Simulation summary

[DFT-r2SCAN] magnesium aluminum chromium sulfide Mg2Al3CrS8 (space group R-3m, rhombohedral): mean electron effective mass = 1.40 m_e
[DFT-r2SCAN] intermetallic BaAu5 (space group R32, rhombohedral): interband ε2 (0.5 eV) = 12, interband ε2 (0.75 eV) = 38, interband ε2 (1 eV) = 41, interband ε2 (1.25 eV) = 43, interband ε2 (1.5 eV) = 23, interband ε2 (2 eV) = 10
[DFT-r2SCAN] yttrium ruthenium gallium silicide Y3RuGa3Si2 (space group P-62m, hexagonal): states at the Fermi level = 0.34 per eV per atom
[DFT-r2SCAN] ScNb4C4 (space group I4/m): shear modulus = 158 GPa, Young's modulus = 384 GPa, Poisson ratio = 0.22, density = 6.73 g/cm³, hydrostatic bulk modulus = 224 GPa, universal anisotropy index = 0.17
[DFT-r2SCAN] Sc(SO4)(OH) (space group C2/c, monoclinic): formation energy = -2.2 eV/atom
[DFT-r2SCAN] lanthanum bismuth oxide La3BiO7 (space group Cmcm, orthorhombic): mean electron effective mass = 0.89 m_e
[DFT-r2SCAN] Sr2Zn4InGe3 (space group P-4m2): resistivity times mean free path along worst axis = 185 ×10⁻¹⁶ Ω m²
[r²SCAN + SOC] K2BeSiSe4 (space group Fddd, orthorhombic): r2SCAN gap with the coupling = 2.59 eV
[DFT-r2SCAN] erbium iron boride ErFeB4 (space group Pbam, orthorhombic): net moment without 4f moments = 0.00 μB per formula unit
[DFT-r2SCAN] intermetallic Ti6AuIn (space group Pm-3, cubic): nearest neighbours (Ti–Ti) = 2.52 Å, nearest neighbours (Ti–Au) = 2.87 Å, nearest neighbours (Ti–In) = 2.90 Å
[r²SCAN shifted to the HSE06 gap] magnesium manganese hydride Mg3MnH7 (space group P63/mmc, hexagonal): refractive index at 589 nm (across c) = 2.13, refractive index at 589 nm (along c) = 2.09
[DFT-r2SCAN] SrNiIrAl5 (space group Imm2): calculated band gap = 0.0 eV
[r²SCAN+rVV10] Rb2PaU2Se6 (space group C2/m): electrons per atom (filled shells, U 5f) = 3.1, band centre from the valence band top (filled shells, U 5f) = -0.44 eV, electrons per atom (filled shells, Se 4p) = 4.6, band centre from the valence band top (filled shells, Se 4p) = -3.22 eV
[DFT-r2SCAN] ScZr6Co2 (space group Immm): interband ε2 (3 eV) = 17, interband ε2 (5 eV) = 8.3
[DFT-HSE06] RbNi4(PO4)3 (space group Pnnm, orthorhombic): calculated band gap = 4.6 eV
[DFT-r2SCAN] cobalt indium arsenide CoInAs (space group Pmn21, orthorhombic): bulk modulus = 97 GPa